Nb₃VAu₂ (P1)
functional: PET-MAD-S 1.6 (machine-learned potential)
bulk elastic modulus: 160 GPa